DFT results

| crystal | space group | functional | remark | E_form [eV/atom] |
|---|---|---|---|---|
| 2H-Si0.5Ge0.5 | - | hybrid DFT (HSE06) | doubtful: it includes the strain energy of another functional's geometry | 0.03 |
| AgAl2S3I | Cm | DFT (LDA) | doubtful: it includes the strain energy of another functional's geometry | -0.91 |